1. NiAl (space group Pm-3m), randomly placed V atoms on Al sites, 11.8 per 100 lattice sites, or 24% of the Al sites, begun with parallel moments: r2SCAN on PBEsol geometries (remark: this functional tends to overestimate metals' moments) electronic density of states at the Fermi energy, N(E$_{F}$) 0.54 states/(eV atom)
2. Ru2Al3 (space group I4/mmm), free-standing 1.21 nm diameter [110] nanowire, 37 atoms per repeat, as Al22Ru15: r²SCAN (remark: magnetic here, unlike the bulk, perhaps spuriously; functionals differ widely on its moments) electronic density of states at the Fermi energy, N(E$_{F}$) 0.379 states/(eV atom)
3. RhAl (space group Pm-3m), randomly placed Ti atoms on Al sites, 11.8 per 100 lattice sites, or 24% of the Al sites: r2SCAN on PBEsol geometries electronic density of states at the Fermi energy, N(E$_{F}$) 0.51 states/(eV atom)
4. hexagonal TaSi$_{2}$ (space group P6$_{2}$22, No. 180), free-standing (0001) nanofilm (thickness 0.87 nm), 4-layer slab: PBEsol + non-self-consistent spin-orbit coupling on rescaled r2SCAN geometries electronic density of states at the Fermi energy, N(E$_{F}$) 0.640 states/(eV atom)
5. TiAl (space group P4/mmm), randomly placed interstitial N atoms, 5.9 per 100 lattice sites: LDA on PBEsol geometries electronic density of states at the Fermi energy, N(E$_{F}$) 0.80 states/(eV atom)
6. tetragonal Mo$_{2}$N (space group I4$_{1}$/amd, No. 141), free-standing (101) nanofilm (thickness 1.12 nm), 18-layer slab, Mo-terminated on both sides, surface layer 0.94 Å above the next Mo/N layer before relaxation: PBEsol + non-self-consistent spin-orbit coupling on rescaled r2SCAN geometries electronic density of states at the Fermi energy, N(E$_{F}$) 0.694 states/(eV atom)
7. amorphous Ti54Si36C10, melt-quenched: LDA on PBEsol geometries (remark: some light atoms bonded to each other; a learned potential made the glass) Fermi-level density of states 0.70 states/(eV atom)
8. Ir (space group Fm-3m), free-standing 5.12 nm thick (111) film, 23 atomic layers: r²SCAN electronic density of states at the Fermi energy, N(E$_{F}$) 0.940 states/(eV atom)
9. cubic Cu (space group Fm$\bar{3}$m, No. 225), tungsten atoms randomly occupying copper lattice sites, 5.8 for every 100 atomic sites of the perfect crystal: LDA on PBEsol geometries electronic density of states at the Fermi energy, N(E$_{F}$) 0.41 states/(eV atom)
10. orthorhombic ZrSi$_{2}$ (space group Cmcm, No. 63), isolated [100] wire in vacuum, 0.83 nm in diameter,, modeled as a periodic Zr$_{4}$Si$_{8}$ cell of 12 atoms: RPBE on rescaled r2SCAN geometries (remark: partly reconstructed from the ideal cut) electronic density of states at the Fermi energy, N(E$_{F}$) 0.297 states/(eV atom)
11. cubic CoSi (space group P2$_{1}$3, No. 198), free-standing (111) nanofilm (thickness 1.77 nm), thickness: 28 atomic layers, surfaces: nonequivalent, top termination: Co, cut 0.71 Å above the next Si layer: RPBE on rescaled r2SCAN geometries (remark: functionals differ widely on its moments) electronic density of states at the Fermi energy, N(E$_{F}$) 0.351 states/(eV atom)
12. cubic Ta (space group Im$\bar{3}$m, No. 229), tungsten atoms randomly occupying tantalum lattice sites, 6.0 for every 100 atomic sites of the perfect crystal: r2SCAN on PBEsol geometries electronic density of states at the Fermi energy, N(E$_{F}$) 1.1 states/(eV atom)
13. Al (space group Fm-3m), randomly placed Ni atoms on Al sites, 12.0 per 100 lattice sites: LDA on PBEsol geometries electronic density of states at the Fermi energy, N(E$_{F}$) 0.40 states/(eV atom)
14. hexagonal Re (space group P6$_{3}$/mmc, No. 194), free-standing (0001) nanofilm (thickness 1.12 nm), 5-layer slab: r²SCAN electronic density of states at the Fermi energy, N(E$_{F}$) 0.762 states/(eV atom)
15. orthorhombic TiSi$_{2}$ (space group Fddd, No. 70), platinum atoms randomly occupying titanium lattice sites, 11.9 defects per 100 lattice sites, i.e. 36% of the Ti sublattice: LDA on PBEsol geometries (remark: many defects may have changed form on relaxing; a cell changed shape, which a film might not allow) electronic density of states at the Fermi energy, N(E$_{F}$) 0.35 states/(eV atom)
16. cubic Al$_{3}$Sc (space group Pm$\bar{3}$m, No. 221), gallium atoms randomly occupying aluminum lattice sites, 5.8 defects per 100 lattice sites, i.e. 8% of the Al sublattice: r2SCAN on PBEsol geometries electronic density of states at the Fermi energy, N(E$_{F}$) 0.31 states/(eV atom)
17. Ir$_{50}$Ta$_{50}$ with an amorphous structure, generated by melt quenching: LDA on PBEsol geometries (remark: a learned potential made the glass) Fermi-level density of states 0.71 states/(eV atom)
18. Al3Zr (space group I4/mmm), free-standing 0.56 nm diameter [110] nanowire, D023 structure, 8 atoms per repeat, as Al6Zr2: RPBE on rescaled r2SCAN geometries (remark: partly reconstructed from the ideal cut) electronic density of states at the Fermi energy, N(E$_{F}$) 0.484 states/(eV atom)
19. cubic W (space group Im$\bar{3}$m, No. 229), iodine atoms randomly occupying tungsten lattice sites, 6.0 for every 100 atomic sites of the perfect crystal: PBEsol electronic density of states at the Fermi energy, N(E$_{F}$) 0.48 states/(eV atom)
20. Ni2Si (space group Pnma), free-standing 0.64 nm diameter [100] nanowire, 15 atoms per repeat, as Ni10Si5: PBEsol on rescaled r2SCAN geometries (remark: partly reconstructed from the ideal cut; functionals differ widely on its moments) electronic density of states at the Fermi energy, N(E$_{F}$) 0.840 states/(eV atom)
21. cubic OsAl (space group Pm$\bar{3}$m, No. 221), free-standing (100) nanofilm (thickness 1.95 nm), 13 atomic layers, symmetric Al termination: PBEsol on rescaled r2SCAN geometries electronic density of states at the Fermi energy, N(E$_{F}$) 0.561 states/(eV atom)
22. NiSi2 (space group Fm-3m), randomly placed W atoms on Ni sites, 12.1 per 100 lattice sites, or 36% of the Ni sites: r2SCAN on PBEsol geometries (remark: many defects may have changed form on relaxing; a cell changed shape, which a film might not allow; not fully relaxed) electronic density of states at the Fermi energy, N(E$_{F}$) 0.26 states/(eV atom)
23. cubic HfN (space group Fm$\bar{3}$m, No. 225), fluorine atoms randomly occupying nitrogen lattice sites, 12.0 defects per 100 lattice sites, i.e. 24% of the N sublattice: PBEsol (remark: the lattice partly rebuilt itself on relaxing; a cell changed shape, which a film might not allow) electronic density of states at the Fermi energy, N(E$_{F}$) 0.31 states/(eV atom)
24. cubic PtAl$_{2}$ (space group Fm$\bar{3}$m, No. 225), aluminum atoms randomly occupying platinum lattice sites, 5.8 defects per 100 lattice sites, i.e. 17% of the Pt sublattice: PBEsol electronic density of states at the Fermi energy, N(E$_{F}$) 0.37 states/(eV atom)
25. trigonal Ni$_{2}$Al$_{3}$ (space group P$\bar{3}$m1, No. 164), isolated [10$\bar{1}$0] wire in vacuum, 0.61 nm in diameter,, modeled as a periodic Al$_{9}$Ni$_{6}$ cell of 15 atoms: PBEsol on rescaled r2SCAN geometries electronic density of states at the Fermi energy, N(E$_{F}$) 0.268 states/(eV atom)
26. CuAl2 (space group I4/mcm), free-standing 0.75 nm thick (101) film, 12 atomic layers, both faces Al-terminated and cut 0.34 Å above the next Cu layer, with 4.3 F atoms/nm² adsorbed in an ordered layer on the top face: r²SCAN DOS(E$_{F}$) normalised by the number of atoms in the conductor 0.464 states/(eV atom)
27. WC (space group P-6m2), free-standing 3.03 nm thick (10-10) film, 24 atomic layers, unlike faces with the top one C-terminated: RPBE on rescaled r2SCAN geometries (remark: functionals differ widely on its moments) electronic density of states at the Fermi energy, N(E$_{F}$) 0.239 states/(eV atom)
28. tetragonal Al$_{3}$Hf (space group I4/mmm, No. 139), isolated [110] wire in vacuum, 0.79 nm in diameter,, Al3Ti-type (D022), 16 atoms per axial period, composition Al$_{12}$Hf$_{4}$: RPBE on rescaled r2SCAN geometries (remark: run without spin, though it may be magnetic) electronic density of states at the Fermi energy, N(E$_{F}$) 0.509 states/(eV atom)
29. orthorhombic NiSi (space group Pnma, No. 62), tungsten atoms randomly occupying nickel lattice sites, 3.1 defects per 100 lattice sites, i.e. 6% of the Ni sublattice: LDA on PBEsol geometries electronic density of states at the Fermi energy, N(E$_{F}$) 0.30 states/(eV atom)
30. hexagonal Ru (space group P6$_{3}$/mmc, No. 194), fluorine atoms randomly occupying ruthenium lattice sites, 3.1 for every 100 atomic sites of the perfect crystal: r2SCAN on PBEsol geometries (remark: many defects may have changed form on relaxing) electronic density of states at the Fermi energy, N(E$_{F}$) 0.79 states/(eV atom)
31. OsSi (space group Pm-3m), free-standing 0.97 nm diameter [110] nanowire, 24 atoms per repeat, as Os12Si12: r²SCAN electronic density of states at the Fermi energy, N(E$_{F}$) 0.304 states/(eV atom)